{"compound": "Cs2LaBiS4", "space_group": "P2/m", "method": "SG4", "remark": "doubtful: it includes the strain energy of another functional's geometry", "E_form [eV per atom]": -1.28}
{"compound": "monoclinic Zr2N2O", "space_group": "C2/m", "method": "HSE06 hybrid DFT", "remark": "doubtful: it includes the strain energy of another functional's geometry", "E_form [eV per atom]": -2.20}
{"compound": "YIr", "space_group": "P63/mmc", "method": "PET-OMat-S (machine-learned potential)", "E_form [eV per atom]": -0.73, "expt.": "YIr (phase not stated): formation enthalpy = -132 kJ/mol (298 K, high temperature calorimetry)"}
{"compound": "CuCN2", "space_group": "P21/c", "method": "r2SCAN+rVV10", "E_form [eV per atom]": 0.28}
{"compound": "monoclinic CdZn2SeS2", "space_group": "Cc", "method": "MS-B86bl", "remark": "doubtful: it includes the strain energy of another functional's geometry", "E_form [eV per atom]": -0.63}
{"compound": "orthorhombic AgAuIn2Bi2", "space_group": "F222", "method": "r2SCAN meta-GGA", "E_form [eV per atom]": 0.02}
{"compound": "tetragonal NiCo2Pt", "space_group": "P4/mmm", "method": "HSE06 hybrid DFT", "E_form [eV per atom]": -0.36}
{"compound": "monoclinic In2AlGaS2Te2", "space_group": "Pm", "method": "vdW-DF3-opt1", "E_form [eV per atom]": -0.43}
{"compound": "monoclinic Ti4As4Te3Se", "space_group": "C2", "method": "PET-MAD-S 1.6 (machine-learned potential)", "E_form [eV per atom]": -0.82}
{"compound": "Zr2InAl", "space_group": "P4/mmm", "method": "PET-OMAD-S (machine-learned potential)", "E_form [eV per atom]": -0.44}
{"compound": "monoclinic Cu2InScO4", "space_group": "P2/m", "method": "MS0", "E_form [eV per atom]": -1.88}
{"compound": "tetragonal K2MgH4", "space_group": "I4/mmm", "method": "DFT (PBEsol)", "E_form [eV per atom]": -0.29}
{"compound": "rhombohedral HfSeH2", "space_group": "R3m", "method": "DFT (PBEsol)", "E_form [eV per atom]": -0.84}
{"compound": "monoclinic Ga4BAs3Sb2", "space_group": "Cm", "method": "r2SCAN meta-GGA", "E_form [eV per atom]": -0.21}
{"compound": "tetragonal Al2SiO", "space_group": "I-42d", "method": "DFT (PBEsol)", "E_form [eV per atom]": -0.90}
{"compound": "Ta2WSi2", "space_group": "P4/mbm", "method": "DFT-LDA", "E_form [eV per atom]": -0.46}